Compound & Space group & Case & Functional & Formation energy [eV per atom] & measured \\
\hline
LiSc3Zn4 & I41/amd & no spin & r2SCAN meta-GGA & -0.32 & - \\
Ba3Al12Se20 & Pmn21 & - & r2SCAN meta-GGA & -1.25 & - \\
Ba$_{2}$ZnSi$_{3}$ & P6/mmm & - & r2SCAN+rVV10 & -0.52 & - \\
TlF & P4/nmm & - & r2SCAN+rVV10 & -1.89 & TlF (Pbcm): formation enthalpy = -325 kJ/mol, or -1.68 eV/atom (298 K) \\
Hf$_{12}$Os$_{9}$Au$_{5}$ & Cmmm & - & r2SCAN meta-GGA & -0.65 & - \\
LuY$_{2}$PtC & Cmcm & - & r2SCAN meta-GGA & -0.77 & - \\
Ra$_{4}$In$_{7}$AlTe$_{16}$ & Pm & - & r2SCAN+rVV10 & -0.93 & - \\
Ti$_{5}$Tc$_{4}$Co$_{2}$ & Cmcm & - & r2SCAN meta-GGA & -0.47 & - \\
Ti3WN5 & P3m1 & - & r2SCAN meta-GGA & -1.30 & - \\
Ti$_{6}$GaC$_{5}$Sb & P3m1 & - & r2SCAN meta-GGA & -0.84 & - \\
ScInSe$_{2}$ & P6$_{3}$/mmc & - & r2SCAN meta-GGA & -1.36 & - \\
YAlTeS$_{2}$ & P$\bar{3}$m1 & - & HSE06+D3 & -1.52 & - \\